compound; symmetry; case; theory; remark; result
Ge-I; -; Ge_i center, at the measured lattice, charge +1, spin 1/2, about Cs symmetry, nucleus: Ge with 4 Ge at 2.41 to 2.55 Å, part of the defect and with the most spin; DD-PBE0 on HSE06 geometries; "this charge is never the stable one; the isotropic part lacks core polarization"; "isotropic ⁷³Ge hyperfine coupling a -58.5 MHz; axial ⁷³Ge hyperfine coupling b (A∥ = a + 2b) -17.6 MHz"
amorphous HfO2 surface bearing 6.7 OH groups per nm²; -; "reaction O-H* + HfCp(NMe2)3 → O-Hf(C5H5)(NMe2)2* + HNMe2 (HfCp(NMe2)3 = (cyclopentadienyl)tris(dimethylamido)hafnium) at a full inhibitor layer of acetic acid (bound by AcOH + OH* → C2H3O2* + H2O; 6.7 per nm²), less one molecule per cell,, 1.19 nm² cell"; optB88-vdW//r2SCAN+rVV10; "not checked against measurements; a surface atom is drawn up, over an unknown barrier; from a constrained structure, not a true saddle; one patch of a glass that a learned potential made; the top may be a constrained point on the way into the layer"; "transition-state energy (relative to the separated reactants) 1.50 eV; shift of the transition-state energy by the inhibitor (inhibited less uninhibited surface, each at its best site) 3.23 eV"
gas-phase reaction H2O + SiF(OSiH3)3 → HF + Si(OH)(OSiH3)3; -; "second reactant: a molecular model of a fluoride; surface modeled: silica"; transition-state theory with Eckart tunneling on ωB97M-V//ωB97X-D3(BJ); not checked against measurements; "log10 of the reaction probability per collision (100 °C, high-pressure limit) -19.7; log10 of the reaction probability per collision (200 °C, high-pressure limit) -16.6; log10 of the reaction probability per collision (300 °C, high-pressure limit) -14.5; log10 of the reaction probability per collision (400 °C, high-pressure limit) -13.1"
reaction GeBr2I⁺(g) → GeBrI(g) + Br⁺(g); -; -; ωB97M-V//ωB97X-D3(BJ); not checked against measurements; dissociation energy at 0 K 5.24 eV
cyclo[C(CHC)CHCHCHCH]* → CHCHCHC(CH)CHC* on Rh(111); -; -; rev-vdW-DF2; not checked against measurements; reaction energy (each species adsorbed separately) 0.55 eV
tetragonal HfSiO4; I4_1/amd, tetragonal; nearest-neighbor Va_O–Va_Si pair, charge -2, atom: Hf with 8 O at 1.99 to 2.69 Å, 2.6 Å from the defect; r2SCAN ΔSCF; "such values missed their lab check, which had only other elements; the frozen core may make Hf's shifts 10 to 20% too large"; "core-level Hf 4f binding-energy shift (relative to the perfect crystal) -1.57 eV; initial-state part of the Hf 4f shift (relative to the perfect crystal) -1.59 eV; final-state (screening) part of the Hf 4f shift (relative to the perfect crystal) 0.02 eV"
β-Si3N4; P6_3/m, hexagonal; Ti_Si center, charge -2, spin 1, about Cs symmetry, nucleus: Si with 4 N at 1.63 to 1.76 Å, 3.0 Å from the atom with the most spin, mean of 2 alike; DD-PBE0 on HSE06 geometries; the isotropic part lacks core polarization; "isotropic ²⁹Si hyperfine coupling a -20.9 MHz; axial ²⁹Si hyperfine coupling b (A∥ = a + 2b) -0.86 MHz"
HF-induced Si–O bond scission in Si(CH3)2(OH)–OSiH3 (low-k OSG cluster model) in water; -; 3 further explicit waters, etchant at 1 mol/L, associative path; DLPNO-CCSD(T)/CBS//B3LYP-D4 plus ωB97M-V/SMD solvation; "this method missed its lab check; in ωB97M-V/SMD it lies below a neighboring minimum, so is no barrier from that side"; "Gibbs energy of the second transition state relative to the separated reactants (H transfer, 25 °C) 78.7 kJ/mol; Gibbs energy of the third transition state relative to the separated reactants (Si-O breaks and H transfer, 25 °C) 78.6 kJ/mol"
W(CO)5 on tetragonal WSi2(112) with Si termination; -; -; rev-vdW-DF2; this method missed its lab check; formation energy (against W(s), CH4(g), H2O(g) and H2(g)) 8.50 eV
hydrogenated amorphous silicon nitride (SiN:H) with 20% H (modelled as Si44N62H26); -; one Kr atom; r2SCAN+rVV10; "not checked against measurements; the glass is a bond-switching model"; "barrier to permeation (highest point of the easiest path through the glass, relative to the free gas, median over 5 cells) 4.23 eV; barrier to permeation with zero-point energy (highest point of the easiest path through the glass, relative to the free gas, median over 5 cells) 4.25 eV; barrier to diffusion (highest point of the easiest path through the glass, relative to the lowest site, median over 5 cells) 3.50 eV; barrier to diffusion with zero-point energy (highest point of the easiest path through the glass, relative to the lowest site, median over 5 cells) 3.50 eV"
gaseous Ir(thd)(chd); -; chd: 1,3-cyclohexadiene, thd: 2,2,6,6-tetramethyl-3,5-heptanedionato; PBE0-D3(BJ); -; "dipole moment 1.37 D; HOMO energy -5.80 eV; theoretical HOMO-LUMO gap 4.65 eV; zero-point energy 1072.8 kJ/mol; standard entropy at 298 K 632 J/(mol K); harmonic wavenumber of the strongest infrared band 1577 cm-1"
amorphous phase of In-Ga-Zn-O with 1:1:2 cation stoichiometry; -; "In atom (with a share of the trapped electrons; neighbours O at 2.16, 2.19, 2.30, 2.56 and 2.57 Å; nearest metal Zn at 2.77 Å; 2.01 Å from the defect) at an O vacancy (charge 0; the missing O was bonded to 2 In and 2 Zn; nearest metals Zn at 1.7 Å, In at 2.0 Å, In at 2.1 Å, Zn at 2.4 Å and In at 3.2 Å)"; HSE06 on r2SCAN geometries; "such values missed their lab check, which had only other elements; a learned potential made the glass"; "quadrupole coupling C_Q of ¹¹⁵In -321 MHz; field-gradient asymmetry η 0.53"
low-density non-crystalline InGaZnO4 (mass density 5.53 g/cm³); -; "O atom (bonded to 1 In, 1 Ga and 1 Zn; 2.99 Å from the defect) at interstitial H (charge -1; as a hydroxyl; nearest metals Ga at 2.4 Å, In at 2.6 Å, In at 2.8 Å, Ga at 2.8 Å and In at 2.8 Å)"; r²SCAN; "such values missed their lab check; a learned potential made the glass; the structure isn't a minimum in HSE06; metals trap two of the electrons, and in HSE06 such forms are almost never as stable as charge +1; includes a lasting rearrangement of the glass"; "quadrupole coupling C_Q of ¹⁷O 4.83 MHz; field-gradient asymmetry η 0.42"
fcc copper(111) electrodes sandwiching roughly 10 Å of melt-quenched W2N; -; mean of 3 small samples, listed from the bottom up, close-packed rows parallel, the two leads twinned; r2SCAN + Landauer transport; "this method missed its lab check on sharp joins of pure metals; a learned potential made the glass"; specific resistance 2.51 fΩ m²
bare anatase TiO2(101); -; ordered monolayer of the sulfonic acid C18H38O3S (R-SO3H → RSO3* + H*, R = octadecyl, H* on a surface anion), 5.17 molecules per nm², 2 per cell; rev-vdW-DF2; -; "number of gauche bonds in the tails 0 per cell; mean number of bonds to the surface 1 per molecule; mean bond length from the molecule's O to the surface's Ti 1.98 Å"
gas-phase reaction Al(CH3CH(CH3)O)(CH3)2 + Si(NH2)4 → Al(CH3CH(CH3)O)(CH3)(NH2) + Si(CH3)(NH2)3; -; "second reactant: a molecular model of an amino group; surface modeled: silicon nitride"; PW6B95-D3(BJ)//ωB97X-D3(BJ); "not checked against measurements; the pair has a much lower bound form, so the molecule may stay on the site instead"; reaction enthalpy at 298 K -20.7 kJ/mol
the second intermediate in the aqueous cleavage of the Si-N bond of SiF3-NHSi(OH)3 (a cluster model of silicon nitride) by HF with H3O⁺; -; "3 further explicit waters, etchant at 1 mol/L, its parts already together, associative path; at this point: adduct"; B3LYP-D4/C-PCM; -; Si-N distance (bond to the leaving group) 1.943 Å
α-Al2O3; R-3c; F on O's site next to Ga on Al's site, charge -1; r²SCAN; such values missed their lab check; "initial-state O 1s binding-energy shift from the perfect crystal (one atom 3.2 Å from the defect's centre, the higher in value of 2 sorts there) -0.31 eV; initial-state O 1s binding-energy shift from the perfect crystal (one atom 3.3 Å from the defect's centre) -0.91 eV; initial-state O 1s binding-energy shift from the perfect crystal (one atom 3.4 Å from the defect's centre) -0.29 eV; initial-state O 1s binding-energy shift from the perfect crystal (one atom 5.1 Å from the defect's centre) -0.70 eV"
amorphous phase of In-Ga-Zn-O with 1:3:6 cation stoichiometry; -; Zn atom (bonded to 5 O at 1.93 to 2.43 Å), defect-free, quenched sample 3; LAK on r2SCAN geometries; "such values missed their lab check; a learned potential made the glass"; quadrupole coupling C_Q of ⁶⁷Zn -24.1 MHz
zinc-blende GaAs; F-43m; vacancy of Ga next to interstitial H, charge 0, spin 1, about Cs symmetry, nucleus: Ga with 4 As at 2.44 to 2.47 Å, 2.44 Å from the atom with the most spin, mean of 2 alike; DD-PBE0 on HSE06 geometries; "the ground state is unsure; the isotropic part lacks core polarization"; "isotropic ⁶⁹Ga hyperfine coupling a -20.4 MHz; axial ⁶⁹Ga hyperfine coupling b (A∥ = a + 2b) 1.71 MHz"
cubic Cu; Fm-3m, cubic; B-N pair (interstitial B and interstitial N), 108-site supercell, 1.44 Å apart, sharing 2 host neighbours, B beside 6 Cu, N beside 6 Cu; PBEsol on rescaled r2SCAN geometries; "not checked against measurements; the lone B has another site of nearly the same energy"; binding energy (positive if they attract) 0.268 eV
rutile SnO2; P4_2/mnm, tetragonal; nearest-neighbor F_O–Va_O pair, in its lowest form at each charge; DD-r2SCAN; "the pair may not be bound; not checked against measurements"; "lowest principal value of the elastic dipole (positive if it expands the crystal) (charge +3, Fermi level at the valence band top) -13.9 eV; middle principal value of the elastic dipole (positive if it expands the crystal) (charge +3, Fermi level at the valence band top) 9.8 eV; highest principal value of the elastic dipole (positive if it expands the crystal) (charge +3, Fermi level at the valence band top) 16.2 eV"
gaseous MoF3Cl⁺; -; doublet, cation of: chlorotrifluoromolybdenum; ωB97X-D3(BJ); -; "Hirshfeld charge on the Mo atom 1.20 e; least positive Hirshfeld charge on one F atom -0.11 e; most positive Hirshfeld charge on one F atom -0.10 e; Hirshfeld charge on the Cl atom 0.11 e; Hirshfeld spin population on the Mo atom 0.76; lowest Hirshfeld spin population on one F atom 0.03"
beta-Ga2O3; C2/m; C on O's site, charge 0, at a 3-fold site of O, Cs symmetry, local vibrational mode: the only one; r²SCAN; "its lab check passed, but had no case like this; may lie within the host's longitudinal optical band"; harmonic wavenumber 829 cm-1
fcc-Al(111)/O/fcc-Al(111) with an interfacial O areal density of 8 nm⁻²; -; listed from the bottom up, close-packed rows parallel, the two leads aligned; PBEsol; "the same calculation in r2SCAN missed its lab check; an idealized interface"; work of separation (at the weakest cut) 1.06 J/m²
gaseous BHF2; -; name: difluoroborane; ωB97M-V//ωB97X-D3(BJ); DFT may falsely share the charge between the ion's pieces; change in the cation's energy on relaxing from the neutral's geometry (the cation is much stretched) -1.12 eV
α-cristobalite SiO2(101) with 4.9 single Si-OH groups per nm²; -; "reaction O-MoCl4* + HCOOH → O-MoCl3(O2CH)* + HCl (co-reactant's ligand exchange; following O-H* + MoCl5 → O-MoCl4* + HCl; the grafted Mo is bonded to one O of the surface), 1.63 nm² cell"; HSE06-D3(BJ)//r2SCAN+rVV10; "r2SCAN+rVV10 missed its lab check on barriers; a lower path may exist"; "activation barrier (from the adsorbed state) 0.93 eV; transition-state energy (relative to the separated reactants) 0.12 eV; reverse barrier (from the adsorbed products) 0.17 eV"
Ti at the Σ11 (113) symmetric tilt boundary about [1-10] in fcc Ir; -; substituting for Ir, 2.72 solute atoms per nm²; LAK + Landauer transport; "the same calculation in r2SCAN missed its lab check on pure metals' clean boundaries; the solute hardly binds there; the solute's site lies off the boundary plane; may not be converged"; "specific resistance added to the clean boundary's 0.193 fΩ m²; specific resistance 0.491 fΩ m²; mean electron reflection probability 49.7 %; Landauer conductance per area 1.010 ×10¹⁵ S/m²"
bare NiSi(010), in the setting Pnma, whose b is the shortest axis; -; "F atom (in FSi; bonded to Si) of reacted SiF2 (split into FSi (on Ni and Si) and F (on Si)), coverage 0.89 per nm²"; r2SCAN+rVV10; "the thin slab distorts; the surface is metastable, as it has a lower form; other products may be lower"; "bond length F-Si 1.60 Å; height above the adsorbate-free surface's top heavy atom 2.8 Å"
amorphous In-Ga-Zn oxide (In:Ga:Zn = 2:1:1); -; "In atom (bonded to 6 O; to 5 O without the defect; 3.94 Å from the defect) at an O vacancy (charge +2; the missing O was bonded to 1 In, 1 Ga and 2 Zn; nearest metals Zn at 1.9 Å, In at 2.4 Å, Zn at 2.8 Å, Ga at 2.8 Å and Ga at 3.6 Å)"; r²SCAN; "such values missed their lab check, which had only other elements; a learned potential made the glass; includes a lasting rearrangement of the glass; the sign means little, as η is near 1"; "quadrupole coupling C_Q of ¹¹⁵In 225 MHz; field-gradient asymmetry η 0.97"
aqueous conversion of [TaO(OH)4(H2O)]⁻ (distorted octahedral, singlet) to [Ta(OH)6]⁻ (octahedral, singlet); -; balanced by liquid water; PBE0-D3(BJ)/SMD//B3LYP-D4 with no outer waters; not checked against measurements; standard Gibbs energy change at 25 °C 0.2 kJ/mol
gas-phase dissociative ionization e⁻ + CoCp(OH2) → Co(OH2)⁺ + Cp + 2 e⁻; -; -; r2SCAN-D4//ωB97X-D3(BJ); not checked against measurements; thermochemical threshold energy at 0 K 9.88 eV